Computed values

Task: estimate the HSE12 result for triclinic Co2Pt3NiCuAu in P-1 (remark: doubtful: it includes the strain energy of another functional's geometry).
Answer: energy of mixing from Co2Pt3NiCu2 and Co2Pt3NiAu2 in the C2/m structure -3.551 meV/atom